With DFT-HSE06, we obtain for one added water molecule (whole or as two hydroxyls) in amorphous In-Ga oxide (In:Ga = 3:1) (mean over sites beside voids, Fermi level at the conduction band minimum, against water vapour) (remark: a learned potential made the glass; not checked against measurements, and a related check on crystals missed; without dispersion) a formation energy (charge 0, as two hydroxyls) of -0.83 eV and a formation energy (charge 0, as a whole molecule) of -0.19 eV.